An O monovacancy neighboring Ti incorporated on the Hf sublattice in m-hafnium dioxide (charge 0, spin 1, on the O site with 3 Hf at a mean 2.08 Å, about C1 symmetry, nucleus: Hf with 6 O at 2.01 to 2.24 Å, 3.35 Å from the atom with the most spin) was studied in r²SCAN on HSE06 geometries (remark: hardly checked against measurements for such a metal; the isotropic part lacks core polarization), where its A_iso(¹⁷⁷Hf) equals 23.9 MHz and its ¹⁷⁷Hf dipolar HFC A_dip (A∥ = A_iso + 2A_dip) equals 3.79 MHz.